DFT results

## CdCrTe2 (R3m)
revPBE results
remark: doubtful: it includes the strain energy of another functional's geometry
ΔE_f: -0.18 eV atom⁻¹

## Fe2Ni3Zn (P4/mmm)
MS2 results
remark: doubtful: it includes the strain energy of another functional's geometry
ΔE_f: -0.11 eV atom⁻¹